Simulation summary

Compound & Case & Functional & Remark & Result \\
\hline
Sb_3/hydroxylated α-Al₂O₃(0001) with 15.3 μ-OH per nm² & minimum-energy surface-parallel geometry & r²SCAN+rVV10 & the flat form isn't level & closest Sb···Sb contact within the cluster 2.75 Å; shortest adsorbate–O(surface) distance 2.33 Å; Bader charge transfer from the cluster to the support (positive when the cluster loses electrons) 0.01 e; net spin magnetization of the cluster by Hirshfeld partitioning 0.8 Bohr magnetons; E_adh (vs. isolated cluster at its as-adsorbed geometry, positive if bound) 1.04 eV \\
Sb_4 on hydroxylated m-HfO₂(1̄11) (2.3 terminal and 2.3 bridging OH groups per nm²) & lowest in energy among the heaped or upright isomers & r²SCAN+rVV10 & - & closest Sb···Sb contact within the cluster 2.81 Å; shortest adsorbate–O(surface) distance 3.05 Å; Bader charge transfer from the cluster to the support (positive when the cluster loses electrons) 0.11 e; net spin magnetization of the cluster by Hirshfeld partitioning 0.0 Bohr magnetons; E_adh (vs. isolated cluster at its as-adsorbed geometry, positive if bound) 0.82 eV \\
a 3-atom Sb cluster on 4H-SiC(0001), with one H on each top Si atom & lowest flat-lying form & r²SCAN+rVV10 & - & closest Sb···Sb contact within the cluster 2.70 Å; shortest adsorbate–H(surface) distance 3.15 Å; Bader charge transfer from the cluster to the support (positive when the cluster loses electrons) 0.04 e; net spin magnetization of the cluster by Hirshfeld partitioning 0.9 Bohr magnetons; E_adh (vs. isolated cluster at its as-adsorbed geometry, positive if bound) 0.38 eV \\